DFT results

* Mg3SeS2 (space group C2/c), temperature: 900, bands: hse06, carriers: holes, doping: 19: strained cells' stresses (r2SCAN) longitudinal elastic constant supplied to AMSET 147 GPa
* AgInTeSe (space group I212121): strained cells' stresses (r2SCAN+rVV10) longitudinal elastic constant supplied to AMSET 65 GPa
* Bi2TeS2 (space group R-3m), temperature: 600, bands: hse06, carriers: electrons, doping: 19: strained cells' stresses (r2SCAN+rVV10) longitudinal elastic constant supplied to AMSET 60 GPa
* CaIn2P2 (space group P63/mmc), temperature: 600, carriers: electrons, doping: 19: strained cells' stresses (r2SCAN+rVV10) longitudinal elastic constant supplied to AMSET 116 GPa
* tetragonal MgBeGe₂P₄ (space group I4̄): strained cells' stresses (r2SCAN) longitudinal elastic constant supplied to AMSET 144 GPa
* hexagonal LaInO₃ (space group P6₃cm): strained cells' stresses (r2SCAN) longitudinal elastic constant supplied to AMSET 211 GPa
* monoclinic TlIn₅S₇ (space group P2₁/m), temperature: 900, bands: hse06, carriers: holes, doping: 19: strained cells' stresses (r2SCAN+rVV10) longitudinal elastic constant supplied to AMSET 82 GPa
* orthorhombic Sn₂Se₃ (space group Pnma), temperature: 300, bands: hse06, carriers: electrons, doping: 19: strained cells' stresses (r2SCAN+rVV10) longitudinal elastic constant supplied to AMSET 48 GPa
* monoclinic MgCd₂Te₃ (space group Cc): strained cells' stresses (r2SCAN+rVV10) longitudinal elastic constant supplied to AMSET 59 GPa
* orthorhombic GaCl₂ (space group Pnna): strained cells' stresses (r2SCAN+rVV10) longitudinal elastic constant supplied to AMSET 27 GPa
* tetragonal CuHg₂AlTe₄ (space group I4̄), temperature: 900, bands: hse06, carriers: electrons, doping: 19: strained cells' stresses (r2SCAN+rVV10) longitudinal elastic constant supplied to AMSET 76 GPa
* alpha-HgS: strained cells' stresses (r2SCAN+rVV10) longitudinal elastic constant supplied to AMSET 44 GPa